Computed values

crystal  space group  case  functional  effective plasma frequency ω_p from the DMFT optical spectral weight below 0.5 eV [eV]
Ca3LaN8Ti4  Cmm2  double counting: following, bands: r2scan, kelvin: 600, wavelength: 5000  r2SCAN+DMFT at 600 K with no U on the anions, paramagnetic, from the conductivity under 0.5 eV  2.19
Li3Mn5Te8  P-4m2  double counting: fixed, bands: r2scan, kelvin: 600, wavelength: 5000  r2SCAN+DMFT at 600 K with no U on the anions and a fixed double counting, paramagnetic, from the conductivity under 0.5 eV  2.09
Ni4In7SnO16  P2/m  double counting: following, bands: r2scan, kelvin: 600, wavelength: 5000  r2SCAN+DMFT at 600 K with no U on the anions, paramagnetic, from the conductivity under 0.5 eV  2.34
Fe3Sb  Pm-3n  double counting: fixed, bands: r2scan, kelvin: 600, wavelength: 5000  r2SCAN+DMFT at 600 K with no U on the anions and a fixed double counting, paramagnetic, from the conductivity under 0.5 eV  3.94